Computed values

We ran DFT (r2SCAN) on CdMgS2 [Pmn2_1] (+2.4% [001] uniaxial strain) and found that its d_max from S to its first coordination shell is 2.552 Å and its mean lateral strain ε_lat is -0.986 %.

When YLiO2 [R-3m] is calculated with DFT-PBEsol, the elastic modulus C44 is -1.47 GPa and the median photon energy hν for optical transitions is 8.410 eV.

We ran optB86b-vdW on C8La [P6/mmm] and found that its near-Fermi-level density of states (DOS, window half-width ≈ 0.2 eV) is 0.190 states/eV per atom.

When Ir2NiSi6 [P-3m1] (on the lattice of Co2NiSi6) is calculated with hybrid DFT (HSE06), the near-Fermi-level density of states (DOS, window half-width ≈ 0.2 eV) is 0.155 states/eV per atom.

When CGa4O4 [I-4] (+0.5% [110] uniaxial strain) is calculated with DFT (LDA), the theoretical E_g is 2.17 eV.

When VCo5 [Cmmm] is calculated with MACE-MPA-0 (machine-learned potential), the bulk modulus B_0 is 215 GPa.

When AlNiP [P-6m2] is calculated with DFT (r2SCAN) (remark: without LO-TO splitting), the highest-frequency Γ mode without LO–TO splitting is 431 cm^-1.

We ran SevenNet-0 (machine-learned potential) on GeO8Zr3 [Pmmm] and found that its lowest zone-centre optic mode frequency (negative when imaginary) is 57.74 cm^-1.

When B2BiFeO6 [R-3] is calculated with DFT-PBEsol (remark: not the ground state), the bulk modulus B_0 is 152 GPa.

When CdMg5S2Se4 [P1] is calculated with hybrid DFT (HSE06), the theoretical E_g is 3.41 eV.

We ran DFT (LDA) on CsRbTeF6 [P3] (+0.5% biaxial strain in the (0001) plane) and found that its energy difference ΔE with respect to the unstrained lattice is 0.135 meV per atom and its average in-plane stress (tensile positive) is 0.253 GPa.

We ran PBEsol+DMFT on CaMn2P2 [P-3m1] (+1.5% uniaxial strain along [0001], other dimensions held) and found that its largest long-lived d-shell local moment in the paramagnetic state is 3.018 μB and its highest instantaneous on-site magnetic moment of the d electrons is 3.311 μB.